| crystal | case | functional | remark | result |
|---|---|---|---|---|
| amorphous InGaZnO_x (In/Ga/Zn molar ratio 1/3/6) | O atom (neighbours Zn at 1.93 Å (which has 4 O), Zn at 1.97 Å (4 O), Zn at 1.98 Å (3 O), Zn at 2.01 Å (3 O); 1.94 Å from the defect) at an O vacancy holding one H (charge -1; as H on metal; the missing O was bonded to 1 Ga and 3 Zn; nearest metals Zn at 1.4 Å, Zn at 1.4 Å, Zn at 1.6 Å, Zn at 3.4 Å and Zn at 3.4 Å) | HSE06 ΔSCF on r2SCAN geometries | not checked against measurements; a learned potential made the glass; metals trap two of the electrons, and in HSE06 such forms are almost never as stable as charge +1; without the cell's charged background, about 0.2 eV higher per unit of positive charge | core-level O 1s binding-energy shift (relative to its element's mean in the defect-free film) -1.17 eV |
| CH2NH dissociation into CH2 and NH on the Ni-terminated (100) surface of δ-Ni2Si (lattice axes b < a < c) | - | optB88-vdW//rev-vdW-DF2 | the same calculation in rev-vdW-DF2 missed its lab check | activation barrier from the adsorbed reactant 1.38 eV; energy of the transition state relative to the gas-phase reactant -0.10 eV |
| wurtzite AlN with Yb on 33.3% of the cation sites | stress-free, one quasi-random Al32Yb16N48 cell, uniform polarization reversal through the layered hexagonal structure | LDA | not checked against measurements | switching barrier 140.1 meV per formula unit; energy of the reversed state relative to the start, with the dopants left in place 1.8 meV per formula unit; spontaneous polarization (half the charge switched along c) 107.8 μC/cm² |
| Pca2₁ Hf0.5Zr0.5O2 with 6.25% Ge on the cation sites | (111) film, +2% biaxial strain, Hf15Zr15Ge2O64 SQS cell, homogeneous polarization switching with polar and spacer layers interchanged | r2SCAN+rVV10 | another path to the same state is lower | volume per cation site (at the transition state) 35.32 Å³; calculated band gap (at the transition state) 4.65 eV |